DFT results

CaCl2 (space group R-3m, no. 166), sheet, number of layers: 3 by HSE06@PBE → CBM depth below vacuum 1.81 eV